Simulation summary

Crystal; Symmetry; Case; Method; Remark; Result
AlB4N5; I-4, #82; -; PET-MAD-S 1.6 (machine-learned potential); -; energy of formation -1.24 eV per atom
LiK2BiCl6; R3; -; LDA; doubtful: it includes the strain energy of another functional's geometry; energy of formation -1.73 eV per atom
CdHg3ZnS5 (cadmium mercury zinc sulfide); R3m, #160; -; PBEsol; -; energy of formation -0.39 eV per atom
CdHg2Zn2Te5 (cadmium mercury zinc telluride); I-4m2, #119; -; PBEsol; without LO-TO splitting; top optical phonon 179 cm⁻¹
intermetallic Nb3W5; Im-3m, #229; -; optB86b-vdW; -; density of states within about 0.2 eV of the Fermi level 0.452 states/eV per atom
CaOS3Y2; Cm, #8; -; PBEsol; -; static permittivity 13.7
Bi2Ga2AlSb5 (bismuth gallium aluminum antimonide); R3m, #160; -; r²SCAN; -; "density 5.751 g/cm³; mean distance to the nearest neighbour 2.734 Å; lattice constant a 4.367 Å; lattice constant c 62.59 Å; mean distance from the Bi site to its 4 nearest neighbours 3.110 Å"
IO3Rb; Pmn2_1, #31; using the CsIO3 cell parameters; PBEsol; -; median energy of the optical transitions 6.920 eV